amorphous HfO2 film surface with an areal OH density of 6.7/nm², reaction O-H* + ZrCl4 → O-ZrCl3* + HCl, 1.19 nm² cell by optB88-vdW//r2SCAN+rVV10 (remark: not checked against measurements; includes a surface proton's move; one patch of a glass that a learned potential made) => E(adsorbed products) − E(separated reactants) -1.69 eV, reaction energy from the separated reactants to the separated products -1.37 eV, reaction energy for desorption of the gaseous product 0.32 eV
w-aluminum nitride, substitutional Sn on the Al site, net spin 1 μB at charge 0 and 0 μB at charge -1 by HISS (remark: one charge is never the lowest (negative U); this method missed its lab check) => trap level Et − Ev (0/-) 4.89 eV, trap depth Ec − Et (0/-) 1.73 eV
gas-phase reaction HONO⁻ → N(OH)⁻ + O, parent molecule: nitrous acid by ωB97M-V//ωB97X-D3(BJ) (remark: not checked against measurements) => D(0 K) 5.99 eV
pristine RuAl (110) facet, surface Al atom (bonded to 6 Ru and 4 Al, and to Ga of the adsorbate; 0.1 Å below the adsorbate-free surface's top heavy atom) beside intact adsorbed GaMe3, coverage 1.00 per nm² by r2SCAN ΔSCF on r2SCAN+rVV10 geometries (remark: its lab check passed, but had no case like this; at best metastable, as a reacted form is lower) => ΔBE(Al 2p3/2) vs. the substrate peak 0.16 eV, ΔBE_initial(Al 2p3/2) vs. substrate peak 0.33 eV, final-state term of ΔEB(Al 2p3/2) relative to the substrate peak -0.17 eV
amorphous In-Ga-Zn-O (In:Ga:Zn = 1:4:1), Zn atom (bonded to 4 O and 1 H; to 4 O without the defect; 1.71 Å from the defect) at interstitial H (charge -1; as H on metal; nearest metals Ga at 1.5 Å, Zn at 1.7 Å, Ga at 2.9 Å, Ga at 3.3 Å and Ga at 3.4 Å) by r2SCAN (remark: not checked against measurements; a learned potential made the glass; usually not the lowest form at this charge; without the cell's charged background, about 0.2 eV higher per unit of positive charge; with the core hole its sign may differ) => initial-state contribution to the Zn 1s binding energy shift from the average over Zn atoms in the defect-free film 0.15 eV, change in the atom's initial-state Zn 1s binding energy on introducing the defect -0.06 eV
bare Mo(110), reaction [C4H7O]* + Hf(NMe2)4 → NMe2* + [C4H7O]Hf(NMe2)3* (Hf(NMe2)4 = tetrakis(dimethylamido)hafnium) at a full inhibitor layer of butanal (bound by butanal → C4H7O* + ½ H2; 5.9 per nm²), 1.54 nm² cell, gas at 10 Pa by transition-state theory on rev-vdW-DF2//r2SCAN+rVV10 (remark: not checked against measurements; from a constrained structure, not a true saddle; the final products' energy is unknown; with estimated vibrations) => log10 of the site-normalized net reaction rate in s⁻¹ at 150 °C, with competing channels neglected -71.1, log10 of the site-normalized net reaction rate in s⁻¹ at 250 °C, with competing channels neglected -58.7, log10 of the site-normalized net reaction rate in s⁻¹ at 350 °C, with competing channels neglected -50.3
perovskite-phase SrHfO3 with 1 gallium substituted for hafnium and 1 hydrogen interstitial for every 8 formula units, lowest arrangement found, stress-free, space group P1, pseudocubic axes a ≤ b ≤ c by PBEsol on r2SCAN+rVV10 geometries (remark: not checked against measurements) => mean Born dynamical charge of gallium in the a direction 3.72 e, average Ga Born charge Z* parallel to b 3.82 e, mean Z*cc(Ga) 3.45 e, mean Born dynamical charge of oxygen in the a direction -2.68 e, average O Born charge Z* parallel to b -2.66 e, mean Z*cc(O) -2.64 e
one S atom on free-standing monolayer h-BN with a single N vacancy, the relaxed defect's two sides differ, and one is called the upper, where it lands from below by HSE06-D3(BJ) on r2SCAN+rVV10 geometries => total spin moment Ms 1 μB, theoretical Γ-point energy gap Eg in a supercell with 71 sheet atoms 1.38 eV
4-atom tungsten nucleus on clean TiN(111) (Ti-terminated), lowest heaped or upright form by PBEsol (remark: includes a change of the slab's own moment; the slab's magnetism may be an artefact) => smallest W-W separation within the cluster 2.35 Å, shortest interatomic distance to Ti in the surface 2.64 Å, sum of the Bader charges of the cluster atoms -1.85 e, sum of the Hirshfeld spin moments of the cluster atoms 0.0 μB, cluster–substrate binding energy excluding the relaxation of the detached cluster (positive = bound) 13.87 eV
O vacancy with added 2 H near the interface of orthorhombic Hf0.5Zr0.5O2(100) on amorphous SiO2, 0.7 Å into the orthorhombic Hf0.5Zr0.5O2 from interface 1 by HSE06 (remark: one site in one model; not checked against measurements) => binding energy (positive if bound) relative to 2 separate atoms of interstitial H 6.2 Å into the orthorhombic Hf0.5Zr0.5O2 (Fermi level at mid-gap of orthorhombic Hf0.5Zr0.5O2) 0.66 eV, binding energy (positive if bound) relative to 2 separate atoms of interstitial H 6.2 Å into the orthorhombic Hf0.5Zr0.5O2 (Fermi level at the CBM of orthorhombic Hf0.5Zr0.5O2) 0.21 eV
an isolated pair of neutral Ti and Cd atoms, lowest electronic state found, spin-unrestricted by scalar-relativistic r2SCAN => expectation value of the S² operator with the atoms 0.3 Å apart 0.00, expectation value of the S² operator with the atoms 0.35 Å apart 0.00, expectation value of the S² operator with the atoms 0.4 Å apart 2.00, expectation value of the S² operator with the atoms 0.45 Å apart 2.02, expectation value of the S² operator with the atoms 0.5 Å apart 2.01, expectation value of the S² operator with the atoms 0.6 Å apart 6.02
clean W(110), reaction [C4H10O3P]* + Mo(CO)6 → [C4H10O3P]Mo(CO)5* + CO at a full inhibitor layer of butylphosphonic acid (bound by BuPO3H2 → PC4H10O3* + ½ H2; 5.4 per nm²), less one molecule per cell,, 1.48 nm² cell by optB88-vdW//r2SCAN+rVV10 (remark: not checked against measurements; the reference layer relaxed to a lower form) => E(adsorbed products) − E(separated reactants) 1.30 eV
detachment of CO from surface-bound Ni(CO), with both CO and Ni staying adsorbed, on Ni(111) by optB88-vdW//rev-vdW-DF2 (remark: the same calculation in rev-vdW-DF2 missed its lab check; the saddle has no imaginary mode on a rigid slab) => activation energy (Ea) relative to the adsorbed reactant state 0.06 eV
GaN:Ti with compensating cation vacancies, layered hexagonal with the layers fixed flat, cation-site fractions 18.8% Ti and 6.25% vacant, stress-free, one quasi-random Ga36Ti9N48 cell by LDA (remark: not checked against measurements) => energy referenced to the wurtzite polymorph 260.6 meV per formula unit
gaseous W(O)H, name: hydridooxotungsten by ωB97M-V//ωB97X-D3(BJ) => energy of the optimised cation relative to the vertically ionised molecule -0.48 eV, ΔE_relax (anion, neutral geometry → anion geometry) -0.01 eV
the gas-phase ion-pair formation e⁻ + Al(MeCp)Me2 → Al(MeCp)Me⁺ + CH3⁻ + e⁻ by PBE0-D3(BJ)//ωB97X-D3(BJ) (remark: not checked against measurements) => thermochemical reaction threshold ΔE(0 K) 8.18 eV